{"compound": "cubic IrBaKH₆", "space_group": "F-43m", "method": "r²SCAN", "conduction-band density-of-states effective mass [m0]": 1.6, "conduction band effective density of states Nc at room temperature [per cm³]": 5.3e+19, "energy separation to the next conduction band [eV]": 1.78, "valence-band hole effective mass [m0]": 18, "effective hole mass for density of states calculations [m0]": 26, "VB effective density of states at room temperature [per cm³]": 3.2e+21}